Task: estimate the PBEsol on HSE06 geometries result for the N_{O}–V_{Y} center in cubic yttrium(III) oxide [Ia-3] (charge -1, spin 1/2, on the Y site with 6 O at a mean 2.28 Å, about C1 symmetry, nucleus: Y with 6 O at 2.22 to 2.37 Å, 3.31 Å from the atom with the most spin) (remark: this charge is never the stable one; the isotropic part lacks core polarization).
Answer: isotropic part of the ⁸⁹Y hyperfine tensor -1.36 MHz and anisotropic ⁸⁹Y hyperfine parameter b (A∥ = a + 2b) -0.46 MHz

Task: estimate the HSE06 hybrid DFT result for the W_{Hf}–Y_{Hf} center in m-hafnium dioxide (charge -1, spin 1, about C1 symmetry, nucleus: Y with 7 O at 2.17 to 2.36 Å, part of the defect, 3.31 Å from the atom with the most spin) (remark: hardly checked against measurements for such a metal; the isotropic part lacks core polarization).
Answer: isotropic part of the ⁸⁹Y hyperfine tensor -1.35 MHz and anisotropic ⁸⁹Y hyperfine parameter b (A∥ = a + 2b) -0.15 MHz

Task: estimate the PBEsol on HSE06 geometries result for Y on Zr's site next to Y on Zr's site in HfZrO4 [Pc] (polar orthorhombic phase, Hf and Zr in alternate (001) planes, charge -1, spin 1/2, about C1 symmetry, nucleus: Y with 7 O at 2.16 to 2.35 Å, part of the defect, 4.43 Å from the atom with the most spin) (remark: this charge is never the stable one; the isotropic part lacks core polarization).
Answer: isotropic part of the ⁸⁹Y hyperfine tensor -0.66 MHz and anisotropic ⁸⁹Y hyperfine parameter b (A∥ = a + 2b) -0.18 MHz